DFT-HSE06 gives aluminum tantalum silicon oxide glass (Ta/(Al+Ta+Si) = 0.4, Si/(Al+Ta+Si) = 0.15) (remark: a learned potential made the glass) a calculated electronic gap counting tail states of 5.04 eV.